Calculated properties

The initial uptake of tricarbonyl(trimethylenemethane)ruthenium after the inhibitor acetylacetone (enol) (100 Pa; a full layer wherever it stays) on bare TiN(100) versus amorphous Si3N4 with 4.3 NH2 and 4.3 NH per nm² (precursor at 10 Pa) was studied in transition-state theory on r²SCAN+rVV10 (no better than guessing on published processes) (remark: this method missed its lab check on sticking probabilities; first steps on ideal surfaces, not a film's selectivity; one patch of a glass that a learned potential made; the limits are for a further step that takes 1 s or no time; the slab has a lower form; this approach missed its lab check on selectivity; uptake on TiN(100) may be too low), where its lower limit of log10(uptake rate on TiN(100) / uptake rate on Si₃N₄) at 150 °C equals -29.4, its lower limit of log10(uptake rate on TiN(100) / uptake rate on Si₃N₄) at 250 °C equals -24.2, its lower limit of log10(uptake rate on TiN(100) / uptake rate on Si₃N₄) at 350 °C equals -20.6, its upper estimate of the log10 relative uptake rate, TiN (100) versus Si₃N₄, at 150 °C equals -25.4, its upper estimate of the log10 relative uptake rate, TiN (100) versus Si₃N₄, at 250 °C equals -19.1 and its upper estimate of the log10 relative uptake rate, TiN (100) versus Si₃N₄, at 350 °C equals -16.4.